Simulation summary

With r²SCAN, we obtain for barium orthogermanate (space group No. 14) a Fröhlich coupling constant α for electrons of 2.75, an electron polaron stabilization energy of 121 meV, a polaron effective mass m*_p (electron) of 0.72 mₑ, a Fröhlich α (holes) of 8.10 and an effective longitudinal optical phonon frequency of 42 meV.